Calculations on Nb₆Fe₇Al₁₆ intermetallic [Fm3̄m] (element: Al) with r2SCAN meta-GGA yield a mean screening shift of the Al 2p3/2 core level of 0.34 eV.